compound  space group  system  experiment  method  remark  result
GaAlNAs  P3m1  +1.5% shear strain between [0001] and [1-100]  -  DFT-PBE  -  mean distance to the nearest neighbour 2.076 Å; shortest distance from As to its first shell of neighbours 2.369 Å; longest distance from As to its first shell of neighbours 2.474 Å
CsRbO  F-43m  -1.5% biaxial strain in the (001) plane, other dimensions held  -  DFT-PBE  -  mean electron effective mass 0.34 m_e
cubic WO3  -  fixed ReO3 cell  unstrained WO3 (P21/c): bulk modulus 27 GPa  r2SCAN+SOC  -  bulk modulus 303 GPa
ScLaPbO4  No. 107  +1.5% [001] uniaxial strain  -  DFT-PBEsol  -  lattice constant a 3.890 Å; lattice constant c 13.49 Å; density 7.402 g/cm³; mean distance to the nearest neighbour 2.131 Å; shortest distance from Pb to its first shell of neighbours 2.148 Å; longest distance from Pb to its first shell of neighbours 2.148 Å
ZnCdSe2  P3m1  +3.6% biaxial strain in the (0001) plane  -  DFT-PBE  -  lattice constant a 4.349 Å; lattice constant c 13.55 Å; density 5.022 g/cm³; mean distance to the nearest neighbour 2.572 Å; shortest distance from Zn to its first shell of neighbours 2.486 Å; longest distance from Zn to its first shell of neighbours 2.607 Å
Li2TiWO6  P4/m  -  -  DFT-PBEsol  -  bulk modulus 158 GPa
AlGaIn2S5O  No. 8  -1.2% [010] uniaxial strain  -  DFT-r2SCAN  doubtful  hole mass (harmonic mean over directions) 1.193 m_e
PbMgO2  -  atomically thin sheet, biaxially strained in plane by +3%  -  RPBE  -  ionization energy 4.52 eV
Zn4S3O  No. 8  (010) in-plane biaxial strain of +1.2%  -  DFT-PBEsol  -  longest distance from O to its first shell of neighbours 2.116 Å; strain normal to the (010) plane -1.044 %
Zn4SnSiO8  I-4  -0.5% biaxial strain in the (110) plane  -  rigid-ion Morse (force field)  without LO-TO splitting  highest zone-center phonon frequency 850 cm-1
rhombohedral LaAlO3  R-3c  -  -  DFT (LDA)  -  energy relative to the I4/mcm structure -0.050 meV/atom
zircon-type ThGeO4  -  -1% [100] uniaxial strain  -  DFT-r2SCAN  -  energy relative to the unstrained cell 1.160 meV/atom; uniaxial stress, positive in tension -2.603 GPa
MnCuSrF6  No. 163  -  -  DFT-r2SCAN  -  net magnetic moment 0.44 μB/atom
AlGa3In3Sb7  No. 160  -1% [0001] uniaxial strain  -  DFT-PBE  -  lattice constant a 4.536 Å; lattice constant c 76.90 Å; density 5.210 g/cm³; mean distance to the nearest neighbour 2.722 Å; shortest distance from Ga to its first shell of neighbours 2.676 Å; longest distance from Ga to its first shell of neighbours 2.745 Å
AuZn2Sn2  Ccc2  -  -  DFT-PBE  -  density of states within about 0.2 eV of the Fermi level 0.395 states/eV per atom
W4SeS7  No. 8  (100) in-plane biaxial strain of -2%  -  r2SCAN+D3(BJ)  -  lattice constant a 25.77 Å; lattice constant b 3.120 Å; lattice constant c 5.401 Å; density 8.122 g/cm³; mean distance to the nearest neighbour 2.401 Å; shortest distance from Se to its first shell of neighbours 2.511 Å